First-principles data

Crystal & Case & Functional & Remark & Ionization potential [eV] \\
\hline
Sn₃GeSSe₇ & atomically thin sheet & HSE & doubtful & 6.42 \\
ScSbSe₂Te & atomically thin sheet, biaxial strain ε_∥ = +0.5% & RPBE & doubtful & 6.03 \\
ScTeCl & sheet, -2% uniaxial strain along a shortest lattice vector & GGA-PBEsol & - & 6.99 \\
titanium sulfide (TiS₂) & atomically thin sheet & rSCAN & - & 6.15 \\
InI & sheet & LDA & - & 4.86 \\
GeBi₂Se₂Te₂ & atomically thin sheet & rVV10 & doubtful & 6.00 \\
HgGeBr₆ & atomically thin sheet & HSE06@PBE & - & 7.62 \\
HfSnSSe₃ & atomically thin sheet, biaxial strain ε_∥ = +1.5% & GGA-PBE & doubtful & 5.89 \\
SrBiO2F & sheet & GGA-PBEsol & - & 4.77 \\
KI & sheet & GGA-PBEsol & - & 5.82 \\
Ge₂SeTe & atomically thin sheet, uniaxial strain ε_yy = -1%, y in-plane and ⊥ shortest lattice vector & LDA+SOC & - & 4.49 \\
ZrTe2 & sheet, +3% biaxial strain in its plane & r²SCAN & - & 5.05 \\
InSe & sheet & PBE0@PBE & - & 6.81 \\
cadmium zinc fluoride (CdZnF₄) & atomically thin sheet & rSCAN & - & 9.12 \\
tungsten molybdenum oxide (WMoO₆) & atomically thin sheet & GGA-PBE & doubtful & 8.38 \\
hafnium zirconium selenide (Hf₄ZrSe₁₀) & atomically thin sheet, biaxial strain ε_∥ = +4.8% & LDA & - & 6.18 \\